Calculated properties

| formula | space group | method | VB effective density of states at room temperature [cm^-3] | energy separation to the next valence band of the same spin [eV] | splitting between the highest spin-up and highest spin-down valence states [eV] |
|---|---|---|---|---|---|
| double perovskite NbYbBa2O6 | - | r²SCAN | 2e+20 | 0.00 | 0.45 |
| Hf2PuCa3N6 | C2/m, monoclinic | r²SCAN | 2.6e+19 | 0.31 | 0.95 |
| NiK4F6 | R-3c, rhombohedral | r2SCAN+U | 4.2e+21 | 0.00 | 0.00 |
| U3Cs2Se8 | C2/m, monoclinic | r2SCAN+rVV10 | 1.2e+20 | 0.46 | 0.76 |
| VCe2K2S6 | C2/m, monoclinic | r2SCAN+rVV10 | 1.4e+21 | 0.00 | 1.23 |
| TiKRb2Cl6 | Immm, orthorhombic | r2SCAN+U+rVV10 | 1.3e+20 | 1.81 | 1.83 |
| Mn4MgO8 | Pc, monoclinic | r2SCAN+U | 4.3e+19 | 0.26 | 0.17 |
| MnErCsBr6 | P312, trigonal | r2SCAN+U+rVV10 | 4.3e+20 | 0.00 | 0.62 |